Computed values

Task: estimate the DFT-r2SCAN result for a hexagonal BaAgBi(112̄0) slab (P6₃/mmc) (9.8 Å thick layer).
Answer: electron affinity χ 3.02 eV

Task: estimate the DFT (LDA) result for the (100) surface of CaZnBiF (P4/nmm) (8.4 Å film).
Answer: electron affinity χ 2.78 eV

Task: estimate the SCAN result for a tetragonal GeSc₂Te₄(100) slab (I4̄m2) (8.7 Å thick layer).
Answer: electron affinity χ 4.14 eV

Task: estimate the DFT (LDA) result for the (11-20) surface of Al2PAs (R3m) (5.9 Å film).
Answer: electron affinity χ 5.26 eV

Task: estimate the DFT-r2SCAN result for a rhombohedral InBP₂(112̄0) slab (R3m) (5.4 Å thick layer).
Answer: electron affinity χ 4.06 eV

Task: estimate the DFT-PBE result for an ultrathin sheet of monoclinic SnPtSe₄ (C2/m) (layer number N = 1).
Answer: electron affinity χ 4.65 eV

Q: What does DFT-PBE give for a trigonal CaZn₂As₂(112̄0) slab (P3̄m1) (8.4 Å thick layer)?
A: The electron affinity χ is 3.28 eV.

Task: estimate the DFT-PBE result for a rhombohedral Be₃HgS₂Se₂(112̄0) slab (R3m) (5.5 Å thick layer).
Answer: electron affinity χ 4.25 eV